First-principles data

compound & system & method & minimum Au–Nb distance [Å] & energy cost of deforming the sheet [eV] \\
\hline
lone Au atom on a free-standing 1H-MoS2 sheet, one layer thick, with Nb substituting for one Mo & at the top of the penetration barrier & r²SCAN+rVV10 & 2.83 & 7.03 \\